DFT results

When BAs(110) with a PdTe(10-10) overlayer is calculated with r²SCAN+rVV10 (remark: this method failed a lab check: work of separation), the work of separation (WoS) is 1.21 J m-2.

We ran r²SCAN+rVV10 on CuGaO2(01-12) with an Ag2F(10-10) overlayer and found that its shortest interatomic distance across the interface is 1.94 angstrom and its interfacial dipole energy is 0.0268 eV.

We ran r²SCAN+rVV10 on Bi2TeO6(010) with a FePt(001) overlayer and found that its shortest interatomic distance across the interface is 1.87 angstrom and its interfacial dipole energy is -1.09 eV.

When monoclinic HfZrO4(001) [ferroelectric hafnia (100)] with a Pd4S(001) overlayer is calculated with r²SCAN+rVV10, the shortest interatomic distance across the interface is 2.15 angstrom and the interfacial dipole energy is -0.372 eV.

We ran r²SCAN+rVV10 on hexagonal MoTe2(0001) with a SrMg2Bi2(0001) overlayer and found that its work of separation (WoS) is 0.391 J m-2, its shortest interatomic distance across the interface is 3.12 angstrom and its interfacial dipole energy is -0.398 eV.

We ran dielectric-dependent PBE0 on the a-Mg0.8Zr0.2O1.2/GaN heterojunction (remark: a learned potential made the glass) and found that its calculated forbidden gap width of the dielectric is 5.90 eV.

We ran r²SCAN+rVV10 on Ta2N(11-2-1) with a Pt(111) overlayer and found that its work of separation (WoS) is 5.36 J m-2, its shortest interatomic distance across the interface is 2.52 angstrom and its CPD is 1.49 eV.

We ran r²SCAN+rVV10 on LaLuO3(111) with a Ta2C(10-10) overlayer and found that its shortest interatomic distance across the interface is 1.95 angstrom and its interfacial dipole energy is 2.13 eV.

When a TiAl(101) coating on orthorhombic perovskite-type YAlO3(100) is calculated with r²SCAN+rVV10, the separation between the metal and substrate slabs is 1.71 angstrom.

When AuZnAl (Fddd) is calculated with DFT (r2SCAN), the calculated density is 8.83 g cm⁻³, the formation energy with respect to competing phases is 33 meV atom⁻¹, the cohesive energy is 3.14 eV/atom and the DOS at the Fermi level is 0.31 per eV per atom.

We ran a dielectric-dependent hybrid + SOC on the junction between K0.5Ag0.5TaO3 and PbTiO3 on a (001) SrTiO3 substrate and found that its valence band step from PbTiO3 to K0.5Ag0.5TaO3 is -0.826 eV, its calculated band gap E_g of K0.5Ag0.5TaO3 is 3.50 eV and its calculated band gap E_g of PbTiO3 is 2.41 eV.

We ran r²SCAN+rVV10 on Sr2Si(100) with a Cu3Au(111) overlayer and found that its shortest interatomic distance across the interface is 2.38 angstrom and its interfacial dipole energy is 3.27 eV.

We ran r²SCAN+rVV10 on P-4m2 AlInP2(112) [zincblende (110)] on Fd-3m Si(110), fit 2 and found that its work of separation (WoS) is 2.67 J m-2, its shortest interatomic distance across the interface is 2.27 angstrom and its interfacial dipole energy is -0.372 eV.

When α-In2Se3 monolayer (octahedral In down) supported on Ni(111) is calculated with r²SCAN+rVV10 (remark: the sheet didn't stay whole), the unrelaxed separation energy per unit area is 1.97 J m-2, the sheet-to-surface distance is 1.99 angstrom, the contact work function is 4.99 eV and the vacuum level shift on adding the 2D layer is -0.883 eV.

When InGaP2(100) [zincblende (110)] with a Ba2MgWO6(110) overlayer is calculated with r²SCAN+rVV10, the work of separation (WoS) is 0.740 J m-2, the shortest interatomic distance across the interface is 1.94 angstrom and the interfacial dipole energy is -1.38 eV.

When BaNb7O9(001)/BiCuS2(001) is calculated with r²SCAN+rVV10 with HSE06 band edges (remark: this method failed a lab check: a barrier's change between two metals on one substrate), the n-type SBH is 0.0850 eV and the p-type SBH is 1.12 eV.